Computed values

When the reaction AsH3(g) + Cl* → AsH2* + HCl(g) (exchange with a surface group; the two bonds swap partners) at a surface Ge atom on Cl-covered Ge(110) (1.36 nm² cell) is calculated with r2SCAN+rVV10 (remark: not checked against measurements; includes the strain of a crowded layer), the E_ads before reaction (negative = bound) is -0.21 eV, the overall reaction energy, from separated reactants to separated products is -0.16 eV, the reaction energy ΔE, separated reactants → adsorbed products (before desorption) is -0.37 eV and the E_des (product) is 0.21 eV.
We ran HSE06-D3(BJ)//r2SCAN+rVV10 with a CCSD(T) cluster correction on the reaction O-SnBr3* + NH3 → O-SnBr2(NH2)* + HBr (co-reactant's ligand exchange; following O-H* + SnBr4 → O-SnBr3* + HBr; the grafted Sn is bonded to one O of the surface) on α-cristobalite SiO2(101) surface with 4.9 single silanol groups/nm² (simulation cell of area 1.63 nm²) (remark: not checked against measurements) and found that its adsorption energy E_ads of the reactant (negative = exothermic) is -1.16 eV, its energy of the separated products relative to the separated reactants is 0.71 eV, its ΔE (separated reactants → adsorbed products, before desorption) is 0.34 eV and its energy cost of releasing the product molecule from the surface into the gas phase is 0.37 eV.
We ran rev-vdW-DF2//r2SCAN+rVV10 on the reaction Si-H* + CoCp2 → Si-C5H5* + CoH(C5H5) (ligand's swap with surface hydrogen) on Si(100) (2×1) surface with two H per dimer, one on each dimer atom (surface supercell of 1.18 nm²) (remark: not checked against measurements) and found that its E_ads before reaction (negative = bound) is -0.56 eV, its overall reaction energy, from separated reactants to separated products is 2.32 eV, its reaction energy from separated reactants to separated products, best site found is 2.25 eV, its reaction energy ΔE, separated reactants → adsorbed products (before desorption) is 0.51 eV and its E_des (product) is 1.81 eV.
We ran RPBE//r2SCAN+rVV10 on the ligand transfer F* + Ga(NMe2)3 → NMe2* + GaF(NMe2)2, which hands NMe2 to a top Si atom (originally bonded to 3 N and 1 F) on β-Si3N4(0001) with F and NH coverages of 6.0 and 6.0 nm⁻², respectively (cell area 1.50 nm²) (remark: not checked against measurements) and found that its E_ads before reaction (negative = bound) is 0.49 eV, its net reaction energy including product desorption, relative to the separated reactants is 0.61 eV, its reaction energy before product desorption, relative to the separated reactants is 1.05 eV and its reaction energy of the product desorption step is -0.44 eV.
When the ligand transfer F* + SiCl3(CH3) → Cl* + SiFCl2(CH3), which hands Cl to a top Al atom (originally bonded to 2 O and 2 F) on fluorinated α-Al2O3(0001), with 10.2 F per nm² (1.37 nm² cell) is calculated with HSE06-D3(BJ)//r2SCAN+rVV10 (remark: not checked against measurements; the starting site has a lower form), the E_ads before reaction (negative = bound) is -0.56 eV, the net reaction energy including product desorption, relative to the separated reactants is -0.34 eV, the reaction energy before product desorption, relative to the separated reactants is -0.58 eV and the reaction energy of the product desorption step is 0.25 eV.
We ran RPBE//r2SCAN+rVV10 on the ligand transfer F* + Hhfac → hfac* + HF, which hands hfac to a top Al atom (originally bonded to 5 F) on α-AlF3(11-20) (cell area 1.39 nm²) (remark: not checked against measurements) and found that its E_ads before reaction (negative = bound) is -0.28 eV, its net reaction energy including product desorption, relative to the separated reactants is -0.05 eV and its reaction energy before product desorption, relative to the separated reactants is 0.60 eV.